compound  space group  system  theory  remark  result
zinc-blende ZnS  -  Ba dopant on a Zn site  HSE  a charge may not be stable  highest stable charge q 2 e
Ga7AlAs8  F-43m  C on As's site, an ordered alloy, on the 16e site with 1 Al + 3 Ga neighbours at a mean 2.45 Å  HSE  not checked against measurements  highest stable charge q 0.00 e; lowest stable defect charge state -1 e
cadmium telluride  -  H dopant on a Te site  HSE  this method missed its lab check  highest stable charge q 1 e; lowest stable defect charge state -1 e
cubic Al3InAs4  No. 215  interstitial C, chemically ordered alloy  r²SCAN with HSE06 band edges  a lower state may be missing  highest stable charge q 1 e